[a collision-limit estimate on ωB97M-V//PBE0-D3(BJ)] gas-phase reaction Hf(iPr)4 → Hf(iPr)3 + iPr (remark: not checked against measurements): log10(k∞,max/s⁻¹) at 200 °C = -13.8, log10(k∞,max/s⁻¹) at 300 °C = -7.8, log10(k∞,max/s⁻¹) at 400 °C = -3.6
[a collision-limit estimate on ωB97M-V//PBE0-D3(BJ)] gas-phase reaction Mo(OtBu)4 → Mo(OtBu)3 + OtBu (remark: not checked against measurements; a ground state's spin is unsure): log10(k∞,max/s⁻¹) at 200 °C = -14.8, log10(k∞,max/s⁻¹) at 300 °C = -8.6, log10(k∞,max/s⁻¹) at 400 °C = -4.2
[a collision-limit estimate on PBE0-D3(BJ)] gas-phase reaction GaCl2Br → GaClBr + Cl (remark: not checked against measurements): log10(k∞,max/s⁻¹) at 200 °C = -26.0, log10(k∞,max/s⁻¹) at 300 °C = -18.5, log10(k∞,max/s⁻¹) at 400 °C = -13.2
[a collision-limit estimate on r2SCAN-D4//PBE0-D3(BJ)] gas-phase reaction Ba(hfac)2 → Ba(hfac) + hfac, hfac: hexafluoroacetylacetonato (remark: not checked against measurements): log10(k∞,max/s⁻¹) at 200 °C = -29.8, log10(k∞,max/s⁻¹) at 300 °C = -21.0, log10(k∞,max/s⁻¹) at 400 °C = -14.7
[a collision-limit estimate on r2SCAN-D4//PBE0-D3(BJ)] the gas-phase reaction Ga(iBu)Cl2 → GaCl2 + iBu (remark: not checked against measurements): log10(k∞,max/s⁻¹) at 200 °C = -10.8, log10(k∞,max/s⁻¹) at 300 °C = -5.4, log10(k∞,max/s⁻¹) at 400 °C = -1.6
[a collision-limit estimate on ωB97M-V//PBE0-D3(BJ)] the gas-phase reaction SeCl(NHMe) → SeCl + NHMe (remark: not checked against measurements): log10(k∞,max/s⁻¹) at 200 °C = -8.7, log10(k∞,max/s⁻¹) at 300 °C = -4.0, log10(k∞,max/s⁻¹) at 400 °C = -0.8
[a collision-limit estimate on ωB97M(2)//PBE0-D3(BJ)] gas-phase reaction Sr(acnac)2 → Sr(acnac) + acnac, acnac: 4-methylamino-3-penten-2-onato (remark: not checked against measurements): log10(k∞,max/s⁻¹) at 200 °C = -27.7, log10(k∞,max/s⁻¹) at 300 °C = -19.4, log10(k∞,max/s⁻¹) at 400 °C = -13.5
[a collision-limit estimate on CCSD(T)//PBE0-D3(BJ)] the gas-phase reaction HfFCl3 → HfFCl2 + Cl (remark: not checked against measurements): log10(k∞,max/s⁻¹) at 200 °C = -38.4, log10(k∞,max/s⁻¹) at 300 °C = -28.7, log10(k∞,max/s⁻¹) at 400 °C = -21.9
[a collision-limit estimate on r2SCAN-D4//PBE0-D3(BJ)] gas-phase reaction PMe2(NH2) → PMe2 + NH2 (remark: not checked against measurements): log10(k∞,max/s⁻¹) at 200 °C = -16.3, log10(k∞,max/s⁻¹) at 300 °C = -10.3, log10(k∞,max/s⁻¹) at 400 °C = -6.1
[a collision-limit estimate on PBE0-D3(BJ)] the gas-phase reaction ZnMe(SiH3) → Zn(SiH3) + Me (remark: not checked against measurements): log10(k∞,max/s⁻¹) at 200 °C = -13.8, log10(k∞,max/s⁻¹) at 300 °C = -8.3, log10(k∞,max/s⁻¹) at 400 °C = -4.4
[a collision-limit estimate on PBE0-D3(BJ)] gas-phase reaction Mo(CO)3 → Mo(CO)2 + CO (remark: not checked against measurements): log10(k∞,max/s⁻¹) at 200 °C = -10.3, log10(k∞,max/s⁻¹) at 300 °C = -5.2, log10(k∞,max/s⁻¹) at 400 °C = -1.6
[a collision-limit estimate on ωB97M(2)//PBE0-D3(BJ)] the gas-phase reaction BHCl2 → BCl2 + H (remark: not checked against measurements): log10(k∞,max/s⁻¹) at 200 °C = -31.9, log10(k∞,max/s⁻¹) at 300 °C = -23.4, log10(k∞,max/s⁻¹) at 400 °C = -17.4
[a collision-limit estimate on PBE0-D3(BJ)] the gas-phase reaction NH2I → NH2 + I (remark: not checked against measurements): log10(k∞,max/s⁻¹) at 200 °C = -3.5, log10(k∞,max/s⁻¹) at 300 °C = -0.1, log10(k∞,max/s⁻¹) at 400 °C = 2.3
[a collision-limit estimate on PBE0-D3(BJ)] the gas-phase reaction [Lu(NEt2)3]2 → 2 Lu(NEt2)3 (remark: not checked against measurements): log10(k∞,max/s⁻¹) at 200 °C = -4.6, log10(k∞,max/s⁻¹) at 300 °C = 0.0, log10(k∞,max/s⁻¹) at 400 °C = 3.2
[a collision-limit estimate on r2SCAN-D4//PBE0-D3(BJ)] gas-phase reaction InMe(NH2)2 → InMe(NH2) + NH2 (remark: not checked against measurements): log10(k∞,max/s⁻¹) at 200 °C = -12.8, log10(k∞,max/s⁻¹) at 300 °C = -7.4, log10(k∞,max/s⁻¹) at 400 °C = -3.5
[a collision-limit estimate on ωB97M(2)//PBE0-D3(BJ)] gas-phase reaction BMe2I → BMe2 + I (remark: not checked against measurements): log10(k∞,max/s⁻¹) at 200 °C = -23.1, log10(k∞,max/s⁻¹) at 300 °C = -16.1, log10(k∞,max/s⁻¹) at 400 °C = -11.3